Calculated properties

chalcopyrite CuGaTe2 [I-42d], temperature: 300, bands: hse06, carriers: electrons, doping: 19 by perturbation theory (r²SCAN) -> electronic relative permittivity ε<sub>el</sub> provided to AMSET 11.5